Within DFT (r2SCAN), an O atom (bonded to 1 Ga and 3 Zn; 2.88 Å from the defect) at an O vacancy holding two H (charge 0; as two H on metals; the missing O was bonded to 1 Ga and 3 Zn; nearest metals Ga at 1.8 Å, Zn at 2.0 Å, Zn at 2.7 Å, Zn at 2.8 Å and Zn at 3.1 Å) in amorphous gallium-zinc oxide (1:5 Ga:Zn) (remark: such values missed their lab check; a learned potential made the glass) is found to have a NQCC C_Q for ¹⁷O of -1.59 MHz and a quadrupolar asymmetry parameter ηQ of 0.41. The reaction O-Al(iBu)2* + H2O → O-Al(iBu)(OH)* + isobutane (co-reactant's ligand exchange; following O-H* + Al(iBu)3 → O-Al(iBu)2* + isobutane; the grafted Al is bonded to one O and one OH of the surface) on hydroxylated α-cristobalite SiO₂(101) (single silanols, 4.9 OH/nm²) (computational cell spanning 1.63 nm^2) was studied in HSE06-D3(BJ)//r2SCAN+rVV10 with a ωB97M-V cluster correction (remark: r2SCAN+rVV10 missed its lab check on barriers), where its intrinsic activation energy (adsorbed state to transition state) equals 0.85 eV, its TS energy relative to isolated reactants equals -0.04 eV and its E(TS) − E(adsorbed products) equals 1.35 eV. Within PBEsol on HSE06 geometries, W at the Ga position in gallium arsenide (charge 0, spin 1/2, about D2d symmetry, nucleus: As with 4 Ga at 2.45 to 2.46 Å, 6.17 Å from the atom with the most spin, mean of 4 alike) (remark: the ground state is unsure) is found to have an arsenic-75 quadrupolar coupling constant CQ of 7.04 MHz and a ∫(ρ↑ − ρ↓) dV over the atom's Voronoi cell of 0.006 electrons. Within RPBE//r2SCAN+rVV10, the reaction O(g) → O(surface) on Ir(100) + 20.4 O/nm² (adsorbed on the bare surface) (in-plane supercell area: 1.18 nm2) (remark: r2SCAN+rVV10 missed its lab check; a rebuilt layer, which a real surface needn't reach; r2SCAN+rVV10's magnetism here may be an artefact; this coverage is unstable against its neighbours, or a lower structure was missed) is found to have an average reaction energy from zero to this coverage of -3.76 eV. the reaction SiHF3* → SiHF2* + F* on Si/Ti-terminated Ti5Si3(0001) was studied in optB88-vdW//rev-vdW-DF2 (remark: the same calculation in rev-vdW-DF2 missed its lab check; the program warned about an electronic state; the barrier may be too low, as DFT didn't follow the whole path; it probably has a faster way to split), where its forward activation barrier from the adsorbed reactant equals 0.20 eV and its transition-state energy referenced to the vapor-phase reactant equals -1.65 eV. a dangling bond on an As atom back-bonded to two Ga atoms close to the As-terminated GaAs(001)/Al₂O₃ interface (0.7 Å into the GaAs from interface 1, the upper As-terminated (001) face of GaAs against Al2O3, total charge 0, reaction: among the atoms of As-H + HF, a step that breaks As-H and F-H and forms As-As and H-H) was studied in hybrid DFT (HSE06) (remark: one path at one site in one model; a more direct path may be much lower; the start was held apart, and is no minimum; a doubtful saddle; no saddle lies above both ends; not checked against measurements), where its energy barrier from the initial state to the transition state equals 0.00 eV. Within r2SCAN+rVV10, a 5-atom Mo cluster on bare hexagonal La2O3(0001) (unreacted with the surface) (remark: this method missed its lab check) is found to have an E_upright/heaped − E_flat of -0.28 eV. Within PBEsol on HSE06 geometries, an N vacancy (charge +1; 4.2 Å into the amorphous Si3N4 from the interface; nearest its centre are Si at 1.3 Å, Si at 1.7 Å and N at 2.4 Å) in a stack of Si₃N₄ film on the Si(111) substrate (remark: atoms' shifts narrowly missed their lab check; one small model of the interface; atoms move off their sites) is found to have a defect-induced chemical shift of the nitrogen 1s binding energy (initial state, one atom, higher-valued of 2 environments at 2.7 Å from the defect centre) of 0.38 eV, a defect-induced initial-state N 1s core-level shift for one atom 2.9 Å from the defect center of 0.07 eV, an initial-state Si 2p BE shift due to the defect for the atom with the lower of 2 distinct values 3.1 Å from its center of 0.00 eV, a defect-induced chemical shift of the silicon 2p binding energy (initial state, one atom, higher-valued of 2 environments at 3.1 Å from the defect centre) of 0.48 eV, a defect-induced initial-state N 1s core-level shift for one atom 3.2 Å from the defect center of -1.64 eV and an initial-state N 1s BE shift due to the defect for the atom with the lower of 2 distinct values 3.3 Å from its center of 0.03 eV. Within transition-state theory on r2SCAN+rVV10, the etch step (*Si)(*SiF)SiF2 + H2O(g) → (*Si)SiF2(OH) + *SiHF (H2O breaking the Si-Si chain bond; once the site has reacted with 1 F2) on F/Si(110) at a coverage of one F on every top-layer Si atom (lateral cell size: 1.25 nm²) (remark: this method missed its lab check on barriers) is found to have a log10 of the rate of passage through the TS in s⁻¹ per free site from the gas-phase reactant at 1 Torr and 25 °C of -15.0, a log10 of the rate of passage through the TS in s⁻¹ per free site from the gas-phase reactant at 1 Torr and 250 °C of -7.8, a log10 of the rate of passage through the TS in s⁻¹ per free site from the gas-phase reactant at 1 Torr and 600 °C of -3.9, a log10(k/s⁻¹) for barrier crossing from the adsorbed state at 25 °C of -12.8, a log10(k/s⁻¹) for barrier crossing from the adsorbed state at 250 °C of -2.3 and a log10(k/s⁻¹) for barrier crossing from the adsorbed state at 600 °C of 3.2. BeSe in F-43m (in shear on (111) along [1-10], other stresses relaxed) was studied in DFT (r2SCAN), where its strain energy at 21% shear strain equals 103.2 meV/atom, its strain energy at 24.5% shear strain equals 136.5 meV/atom, its strain energy at 28% shear strain equals 172.9 meV/atom, its strain energy at 31.5% shear strain equals 211.5 meV/atom, its strain energy at 35% shear strain equals 251.5 meV/atom and its strain energy at 36.8% shear strain equals 272.4 meV/atom. a bilayer of GaSe-type Ga2SSe (Se-Ga-Ga-S from the bottom) on SnS2 in AbC BccB stacking (site order bottom to top, uppercase = anion, coherently strained layers) was studied in r2SCAN+rVV10 (remark: not checked against measurements), where its energy relative to AbC AbbA stacking equals -1.78 meV per unit cell, its distance from the top atomic plane of the lower layer to the bottom atomic plane of the upper layer equals 3.203 angstrom, its out-of-plane potential difference (top minus bottom, in vacuum) equals -155.4 mV, its interlayer shear mode frequency in the rigid-layer approximation equals 16.0 cm⁻¹, its rigid-layer LBM frequency equals 29.9 cm⁻¹ and its net electron gain of the top layer from the bottom layer equals -2.10 ×10¹² cm⁻². Within DFT (r2SCAN), an O atom (neighbours Zn at 1.90 Å (which has 4 O), Zn at 1.93 Å (4 O), Zn at 2.02 Å (4 O), Zn at 2.15 Å (5 O); 2.83 Å from the defect) at interstitial H (charge -1; as H on metal; nearest metals Zn at 1.6 Å, Zn at 1.8 Å, Zn at 2.2 Å, Zn at 3.3 Å and Zn at 3.3 Å) in amorphous indium-zinc oxide (1:5 In:Zn) (remark: not checked against measurements; a learned potential made the glass; usually not the lowest form at this charge; includes a lasting rearrangement of the glass; without the cell's charged background, about 0.2 eV higher per unit of positive charge; with the core hole its sign may differ) is found to have an initial-state ΔBE(O 1s) vs. the O mean in the defect-free film of -0.45 eV and an initial-state ΔBE(O 1s) vs. the same atom without the defect of -0.49 eV. A Ga atom (with a share of the trapped electrons; neighbours O at 1.92, 1.92 and 1.99 Å; nearest metal Zn at 2.44 Å; 1.73 Å from the defect) at an O vacancy holding one H (charge -1; as H on metal; the missing O was bonded to 2 In and 1 Ga; nearest metals Zn at 1.6 Å, Ga at 1.7 Å, In at 2.3 Å, In at 2.5 Å and In at 3.7 Å) in amorphous indium gallium zinc oxide with an atomic ratio of In:Ga:Zn = 1:2:1 was studied in LAK ΔSCF on r2SCAN geometries (remark: not checked against measurements; a learned potential made the glass; metals trap two of the electrons, and in HSE06 such forms are almost never as stable as charge +1; without the cell's charged background, about 0.2 eV higher per unit of positive charge), where its Ga 2p core-level shift (CLS) from the mean Ga binding energy in the pristine film equals -0.72 eV. An F atom (in BF2; bonded to B, and to Al of the surface) of reacted BF3 (split into BF2 (on Al and N) and F (on Al)) on bare AlN(10-10) (coverage 1.08 per nm²) was studied in r2SCAN on r2SCAN+rVV10 geometries (remark: other products may be lower), where its Bader charge on F in the ground state equals -0.89 e, its final-state Bader charge of F, including the core-hole charge equals -0.08 e and its screening electrons gained by the adsorbate with the core hole (Bader count, which overstates charge transfer) equals 0.21. A Cl atom (bonded to Hf; one of 4 alike) of intact adsorbed HfCl4 on Si₀.₅Ge₀.₅(100) with OH and H coadsorbed at the Si and Ge sites, respectively, of every dimer, on alternate sides of the row (0.82 nm⁻² coverage) was studied in PBEsol ΔSCF on r2SCAN+rVV10 geometries (remark: its lab check passed, but had no case like this; one random arrangement of the alloy), where its Cl 2p3/2 binding energy (referenced to the vacuum level of the adsorbate-free surface, calibrated to one measured line) equals 204.07 eV. P at the Si position next to B at the Si position in sinoite (disilicon dinitride oxide) (charge -1, spin 1/2, about C1 symmetry, nucleus: Si with 1 O at 1.63 Å and 3 N at 1.71 to 1.73 Å, 4.65 Å from the atom with the most spin) was studied in r2SCAN on HSE06 geometries (remark: this charge is never the stable one; the isotropic part lacks core polarization), where its isotropic hyperfine constant a(²⁹Si) equals -15.1 MHz and its anisotropic ²⁹Si hyperfine constant b (A∥ = a + 2b) equals -1.46 MHz.